With r²SCAN+U+rVV10, we obtain for triclinic Mg₄Co₈Si₁₆O₃₉(CN)F₉ in P1 an average volume per atom of 13.8 Å³/atom.

With r²SCAN, we obtain for In13P11S3 in P3 an average volume per atom of 26.2 Å³/atom.

Calculations on orthorhombic BaPdAl₂O₅ in Cmcm with PET-MAD, harmonic, on a structure that the potential relaxed and DFT didn't yield a frequency of the softest zone-centre optic mode with a machine-learning interatomic potential (negative when imaginary) of 71 cm-1, a highest Γ-point phonon frequency without LO-TO splitting (machine-learning potential) of 938 cm-1, a lowest cell-doubling zone-boundary phonon frequency (MLIP, imaginary modes shown as negative) of 12 cm-1, a wavenumber of the largest imaginary mode from a machine-learned force field (written as negative, 0 if absent) of 0 cm-1, a MLIP maximum phonon frequency of 938 cm-1 and a mean phonon frequency ⟨ω⟩ (MLIP) of 394 cm-1.

When CrGeTe3 (R-3) is measured, the density is 6.091 g/cm³ (trigonal, 293 K, calculated from X-ray cell). With r²SCAN+rVV10, we obtain for rhombohedral chromium germanium telluride in R3̄ a volumetric mass density of 5.95 g cm⁻³, a signed distance to the hull of all other phases (positive above) of -44 meV/atom and an atomization energy per atom of 3.37 eV atom⁻¹.